formula & case & theory & remark & result \\
\hline
Ru(dmbd)(CO) adsorbed on Ru(10-11) & dmbd: 2,3-dimethylbutadiene & r2SCAN+rVV10//rev-vdW-DF2 & the same calculation in rev-vdW-DF2 missed its lab check & formation energy relative to Ru(s), CH4(g), H2O(g) and H2(g) 4.98 eV \\
H* on Mo(110) with 2.7 pre-adsorbed CH2CHCH2* per nm² & 1.12 nm² cell & RPBE//rev-vdW-DF2 & the same calculation in rev-vdW-DF2 missed its lab check on clean surfaces & formation energy relative to H2(g) -0.58 eV; weakening of adsorption relative to the clean surface (positive if weaker) 0.00 eV \\